HSE06 hybrid DFT run on TaC in P-62m finished: frequency of the lowest Γ-point optical mode (negative values denote imaginary frequencies) = 100.3 cm-1